Ti segregant at the N-terminated Cu(111)/WC-type TaN(0001) coincidence interface, one solute atom per 0.66 nm², matched at 4:3 surface cells, rotated by 30°, TaN strained by -0.6% and -0.6% | r2SCAN (remark: this method missed its lab check; an idealized interface, with no sites tried inside the TaN; the two sides sheared, so it depends on the coverage; the fracture surfaces are metastable) | ΔW_sep per solute atom (Rice-Wang), solute on the Cu fracture surface, negative for embrittlement 3.09 eV | ΔW_sep (solute on the Cu fracture surface) 0.75 J m-2
Si₂₈B₂₄N₅₄C₈H₁₀ model of amorphous SiBCN with 8 at.% hydrogen, reaction Si-N + H2 → Si-H + H-N of one molecule with one Si-N bond, at one 1.9 Å bond picked for a low product, with the attacked Si bonded to 3 N and 1 C, and the leaving N to 1 B and 2 Si at angles of 103° and 154° to the bond | r2SCAN on r2SCAN+rVV10 geometries (remark: barely checked against measurements; the glass is a bond-switching model; other bonds change too; this glass's gap and easiest reactions may be those of defects; probably about 0.2 eV too low, to judge by coupled cluster on molecules) | energy of the activated complex relative to the free gas and the bare glass 1.74 eV | transition-state energy above the molecule's lowest state beside the bond 0.08 eV